DFT results

HSE06 gives Ru3GaGe2 (P-6m2) (remark: doubtful: it includes the strain energy of another functional's geometry) a relative energy taking the P6/mmm atomic ordering with 60% unlike-species pairs as zero of 104.7 meV per atom. PBEsol gives Mn6ZnGeN2 (P4/mmm) an enthalpy of formation of -0.36 eV/atom. r2SCAN+rVV10 predicts that V6NO (R-3) has an electronic density of states near the Fermi level (within about 0.2 eV) of 0.793 states/eV per atom. rev-vdW-DF2 predicts that LiH3NBr (P2_1) has a conduction-band effective mass of 0.43 m_0. r2SCAN gives CaO2 (I4/mmm) (at 4 GPa) an atomic volume of 11.5 Å³ per atom. B1WC predicts that AuAgS4 (P2/c) (+2% biaxial strain in the (001) plane) has a computed VBM–CBM gap of 1.33 eV. mTASK predicts that Cs2NaSbO4 (I-4) (at 1.5 GPa) has a computed VBM–CBM gap of 5.29 eV. PBEsol predicts that VCu2Ge (I4/mmm) (-2% uniaxial strain along [110]) has an electronic density of states near the Fermi level (within about 0.2 eV) of 0.865 states/eV per atom, a ⟨vF⟩ of 3.194 10⁵ m/s, an E_strain of 4.657 meV per atom and a uniaxial stress (+ tensile, − compressive) of -5.853 GPa.